Calculated properties

## Co₂WSi₂ (I4/mmm), titanium incorporated on the tungsten sublattice, sublattice concentration 1/5
DFT-PBEsol results
remark: doubtful: the average over energy may be far from the value at the Fermi level itself, and can even change the other way
density of states within about 0.4 eV of the Fermi level: 0.650 states/eV per atom